NiAg8 (#139)
functional: HSE03
calculated energy band gap: 0.00 eV

Li2AcAlTe3S (#8)
functional: mBJ
direction-averaged hole mass m_h (harmonic mean): 0.693 m₀

Hf3N4 (R-3m)
functional: WC
lowest zone-centre optic mode frequency (negative when imaginary): 66.90 cm^-1

Mg2CdZn3Te6 (P3m1), +1.6% biaxial strain in the (0001) plane
functional: r2SCAN meta-GGA
E(ε) − E(0): 4.013 meV/atom
average in-plane stress (tensile positive): 1.253 GPa

MoSnSSe3 (#156)
functional: HSE06 hybrid DFT
remark: doubtful: it includes the strain energy of another functional's geometry
formation energy: -0.25 eV/atom

Ti4Ga2CN (#164)
functional: WC
remark: doubtful: it includes the strain energy of another functional's geometry
formation energy: -1.07 eV/atom

Sb4Te4SeS (#10)
functional: TASK
electron effective mass: 0.12 m₀

IrCu (Pm-3m)
functional: HSE06 hybrid DFT
formation energy: 0.43 eV/atom

GaAlInB2N5 (#8)
functional: DFT-LDA
direction-averaged hole mass m_h (harmonic mean): 0.966 m₀

In2Ga2AlSb5 (R3m)
functional: r2SCAN meta-GGA
atomic volume: 31.5 Å^3/atom

Na2CrOCl5 (#8)
functional: r2SCAN meta-GGA
remark: doubtful
direction-averaged hole mass m_h (harmonic mean): 3.111 m₀

Sn3Ge4C (#156), uniaxial strain ε = +2% along [0001]
functional: HSE03
E(ε) − E(0): 4.235 meV/atom
uniaxial normal stress (compression negative): 2.781 GPa

Nb5Al (#65)
functional: optB88-vdW
density of states N(E) averaged over approximately E_F ± 0.2 eV: 0.910 states/eV per atom

fluorite-type CoSi2 (Fm-3m), +2% biaxial strain in the (001) plane
functional: AM05
density of states N(E) averaged over approximately E_F ± 0.2 eV: 0.350 states/eV per atom
mean magnitude of the group velocity on the Fermi surface: 7.291 10⁵ m/s
Drude ħω_p (rms average over x, y and z): 6.367 eV
bare in-plane plasma frequency ω_p,ab: 6.471 eV
ħω_p,c: 6.154 eV
directionally averaged resistivity–mean free path product: 9.320 10⁻¹⁶ Ω m²
measured: unstrained CoSi2 (Fm-3m): plasma energy 5.8 eV (optical)

TaRh2B4 (#71), uniaxial strain ε = +0.75% along [001]
functional: HSE06 hybrid DFT
density of states N(E) averaged over approximately E_F ± 0.2 eV: 0.174 states/eV per atom
E(ε) − E(0): 0.773 meV/atom
uniaxial normal stress (compression negative): 3.639 GPa

AlB5P5As (Pm)
functional: GFN1-xTB (tight binding)
lowest zone-centre optic mode frequency (negative when imaginary): -57.29 cm^-1